## Ga3P2As (space group P3m1), -1.6% biaxial strain in the (0001) plane
LDA+SOC results
CBM effective mass: 0.18 m0

## AlAs4Ga5P2 (space group R3, no. 146), at 4 GPa
GGA-PBE results
CBM effective mass: 0.11 m0

## ordered PbZr0.5Ti0.5O3 (space group P4/mmm, no. 123)
GGA-PBEsol results
remark: doubtful
CBM effective mass: 0.75 m0

## InN4Sc2Y (space group R3m, no. 160), -3.6% (0001) biaxial strain, out-of-plane dimension fixed
GGA-PBEsol results
CBM effective mass: 0.36 m0

## LaO8Ta2Y (space group P2, no. 3), [010], [100] shear strain component = +4.5%
vdW-DF-cx results
CBM effective mass: 1.75 m0

## MoSTe, sheet, -2% uniaxial strain along a shortest lattice vector
GGA-PBEsol results
remark: doubtful
CBM effective mass: 0.63 m0

## ordered Mg0.25Cd0.25Zn0.5O (space group P3m1, no. 156)
GGA-PBEsol results
CBM effective mass: 0.14 m0

## Bi3N8V3 (space group Pm, no. 6)
GGA-PBE results
remark: doubtful
CBM effective mass: 0.71 m0

## C2SiTi (space group R3m, no. 160), +2% (0001) biaxial strain, out-of-plane dimension fixed
WC results
remark: doubtful
CBM effective mass: 0.99 m0

## LaO6Sc2Y (space group I-42m, no. 121)
GGA-PBEsol results
CBM effective mass: 0.97 m0

## F4KMgNa (space group I4mm, no. 107)
GGA-PBEsol results
CBM effective mass: 0.57 m0

## Ba2SrHf3O9 (space group P4/mmm)
r²SCAN results
CBM effective mass: 0.49 m0